Simulation summary

Task: estimate the PBEsol result for monoclinic MgLiCsO2 in #12.
Answer: static ε_r 12

Task: estimate the r2SCAN result for Nb4AlGeC2 in P-6m2.
Answer: length of lattice vector a 3.179 angstrom, cell length c 13.22 angstrom, volumetric mass density 7.107 g/cc and avg. NN distance r_NN 2.343 angstrom

Task: estimate the r2SCAN result for RbK4AuAs2 in R-3m (on the lattice of RbK4AuSb2) (remark: without LO-TO splitting).
Answer: highest-frequency Γ mode without LO–TO splitting 170 cm⁻¹

Task: estimate the PBEsol result for tetragonal Ag2RhTi in #139.
Answer: bulk modulus K 171 GPa